Calculated properties

r2SCAN predicts that Pd2Sc2O7 (Fd-3m, No. 227) (calculated at 600 K) has a cubic anharmonic force as a percentage of the harmonic force at classical thermal displacements of 17, a 4ph percentage of the scattering rate of heat-carrying modes of 13 and a percentage contribution of tunneling to thermal conductivity of 14.
r2SCAN and r2SCAN+rVV10 predicts that Bi4MgTe7 (P-3m1, No. 164) has an ω_LO,max of 234 cm⁻¹.